{"formula": "Ni3Sn4 (001) with a CuAl (001) overlayer", "xc": "r2SCAN+rVV10", "ideal work of separation (W_sep) [J/m2]": 2.97, "shortest nearest-neighbor distance across the interface [angstrom]": 2.47, "Φ(CuAl) − Φ(Ni3Sn4) [eV]": 0.0752}
{"formula": "CaF2 (110) grown on NiF2 (100)", "xc": "r2SCAN+rVV10 with HSE06 band edges", "VBM of CaF2 relative to NiF2 [eV]": -0.875, "CBM of CaF2 relative to NiF2 [eV]": 2.63}